Simulation summary

Compound & Symmetry & Case & Method & Remark & Result \\
\hline
HfTiCN & Cm, no. 8 & uniaxial strain ε = +1.5% along [010] & PET-OMAD-S (machine-learned potential) & - & volume 10.8 Å³/atom \\
BVGe2 & R3m & - & r2SCAN+rVV10 & not the ground state & density of states within about 0.2 eV of the Fermi level 0.499 states/eV per atom; mean Fermi velocity 4.102 10⁵ m/s; spin polarisation near the Fermi level 40.60 %; largest spin moment on one atom 2.789 μB \\
Cu$_2$CaP$_2$ & I4/mmm, no. 139 & - & PBE+D3(BJ) & - & formation energy -0.62 eV/atom \\
AlYLa$_2$O$_6$ & P3m1, no. 156 & - & PBE0 & - & calculated band gap 4.92 eV \\
Al$_2$BiLaO$_6$ & P-3m1, no. 164 & lattice fixed to that of LaLuAl$_2$O$_6$ & PBE & - & mean distance to the nearest neighbour 1.940 Å; mean distance from the Bi site to its 6 nearest neighbours 2.337 Å \\
Au$_2$LaSi$_2$ & I4/mmm, no. 139 & ε$_{biax}$ = -1.5% in the (001) plane & PBEsol & - & density of states within about 0.2 eV of the Fermi level 0.253 states/eV per atom; energy relative to the unstrained cell 4.570 meV/atom; mean in-plane stress, positive in tension -2.614 GPa \\
YNaAsBr & R3m, no. 160 & P = 6 GPa & LDA & - & calculated smallest direct gap 1.743 eV \\
MgO & - & atomically thin sheet & HSE06 & - & ionization energy 5.99 eV \\
TiZrS4 & P-3m1 & on the lattice of HfZrS4 & r2SCAN+D3(BJ) & - & mean distance to the nearest neighbour 2.519 Å; mean distance from the Ti site to its 6 nearest neighbours 2.478 Å \\
SnIn$_3$Cu$_2$Ag$_2$ & Pmm2, no. 25 & - & PBE & - & formation energy 0.02 eV/atom \\
AlGa$_2$As$_3$ & P3m1, no. 156 & ε$_{biax}$ = -1.6% in the (10-10) plane & PBE & - & lowest optical phonon at the zone centre (negative if imaginary) 52.87 cm⁻¹ \\
Ni$_6$Fe$_5$Mn & P4/mmm, no. 123 & - & MEAM (force field) & - & bulk modulus 176 GPa \\
NdGeSi & Imma, no. 74 & ε$_{biax}$ = -4.5% in the (001) plane & PBE & doubtful & density of states within about 0.2 eV of the Fermi level 1.223 states/eV per atom; spin polarisation near the Fermi level 65.46 %; energy relative to the unstrained cell 17.86 meV/atom \\
GeSi$_3$ & P-4m2, no. 115 & - & GFN1-xTB (tight binding) & - & volume 22.6 Å³/atom \\
WZ InAs & - & - & PBEsol+D3(BJ) & - & lowest optical phonon at the zone centre (negative if imaginary) 36.63 cm⁻¹ \\
LiCr3O8 & Pnnm & spins ferromagnetic & r2SCAN & - & lattice constant a 6.223 Å; lattice constant b 8.204 Å; lattice constant c 5.447 Å; density 3.474 g/cm³; mean distance to the nearest neighbour 1.690 Å \\